Ti3FeCoZn (I4/mmm) by PBEsol => formation energy from the elements -0.35 eV/atom
Ba4Ta2O9 (P63/m, no. 176), Re incorporated on the Ta sublattice, site fraction 1/4 by r²SCAN (remark: doubtful) => ΔE_sub 5.83 eV
Yb2CdS4 (I41/amd, no. 141), Bi incorporated on the Cd sublattice, site fraction 1/4 by HSE06 => ΔE_sub -0.43 eV
V3B2 (P4/mbm, no. 127), Li incorporated on the vanadium sublattice (12-fold site), site fraction 1/18 by PBEsol => ΔE_sub 2.12 eV
ordered Hf0.6Zr0.4Se1.2Te0.8 (P3m1, no. 156) by HSE06+D3(BJ) => electronic density of states near the Fermi level (within about 0.4 eV) 0.157 states/eV per atom
ordered Mg7In0.5Ga0.5 (P4/mmm, no. 123), neutral N interstitial defect, 64-atom simulation cell by SG4 (remark: doubtful) => electronic density of states near the Fermi level (within about 0.4 eV) 0.378 states/eV per atom
CoPt3(100) surface (I4/mmm, no. 139), d_slab = 5.7 Å by r²SCAN => electronic density of states near the Fermi level (within about 0.2 eV) 0.993 states/eV per atom, maximum local spin moment 2.342 μ_B
ZrTaSi (I4/mmm) by r²SCAN => formation energy from the elements -0.77 eV/atom
ordered Hf0.4Zr0.6N (I4/mmm, no. 139) by PET-MAD-S 1.6 (machine-learned potential) => frequency of the lowest Γ-point optical mode (negative values denote imaginary frequencies) 84.06 1/cm
Ba4Ti3O10 (Fmm2, no. 42), S incorporated on the O sublattice (site 2 of 4), site fraction 1/20 by r²SCAN (remark: doubtful) => ΔE_sub 2.02 eV
B2 PdAl (Pm-3m) by r²SCAN => electronic density of states near the Fermi level (within about 0.4 eV) 0.325 states/eV per atom
BeAg2SnSe4 (I-4, no. 82) by HSE06 => unit cell dimension a 6.001 angstrom, unit cell dimension c 10.93 angstrom
MgMnGe(100) surface (P4/nmm, no. 129), d_slab = 5.7 Å by PBEsol => surface energy σ 1.51 J/m^2
Ni3V2O8 (Cmce, no. 64), Bi incorporated on the Ni sublattice (site 1 of 2), site fraction 1/6 by PBEsol => ΔE_sub 0.41 eV
LiTaRuSi (F-43m, no. 216), neutral Si on the Ru site, relative to the pure elements, supercell of 32 atoms by TM (remark: doubtful) => E_f 4.79 eV
CdZn5S6 (Cm, no. 8), neutral Zn on the Cd site, 48-atom simulation cell by N12-SX => calculated maximum gap around the Fermi energy 3.260 eV, calculated E_gap (HOMO-LUMO) 3.260 eV
Ag2AuSn (Cmcm, no. 63) by AM05 => electronic density of states near the Fermi level (within about 0.4 eV) 0.324 states/eV per atom
BeCd3HgS5 (P1, no. 1) by SevenNet-0 (machine-learned potential) => formation energy from the elements -0.59 eV/atom
LaTiAlGe2 (I-4m2), W substituting for Ti, 1 in 5 by LDA => electronic density of states near the Fermi level (within about 0.4 eV) 0.782 states/eV per atom
CuAg3Hf2P4 (Cm, no. 8) by HSE06 => calculated Eg 0.00 eV
ScPdP(001) surface (Pnma, no. 62), d_slab = 3.7 Å by HISS => calculated Eg 0.41 eV
LiO (C2/m, no. 12), Na incorporated on the Li sublattice, site fraction 1/24 by HSE06 => unit cell dimension a 5.673 angstrom, lattice parameter b 3.513 angstrom, unit cell dimension c 3.907 angstrom, average distance from the dopant site to its 5 nearest neighbors 2.200 angstrom, ΔV_atom/V_atom 2.050 %
Hf5Si3 (P63/mcm, no. 193), Sb incorporated on the Hf sublattice (15-fold site), site fraction 1/20 by HISS => electronic density of states near the Fermi level (within about 0.4 eV) 0.413 states/eV per atom
Ta3WTi2C6 (P-1), neutral Ta vacancy (site 2 of 2), 24-atom cell, from the pure elements by r2SCAN+SOC (remark: doubtful: it includes the strain energy of another functional's geometry) => E_f 4.35 eV